Compound; System; Functional; Remark; Adsorption energy (negative if bound) [eV]
Al(NMe2)3 adsorbed on bare monoclinic ZrO2(-111); molecular adsorption, coverage 0.75 nm⁻²; r²SCAN+rVV10; "not checked against measurements; counts from the monomer, though the vapour can be largely dimers"; -4.02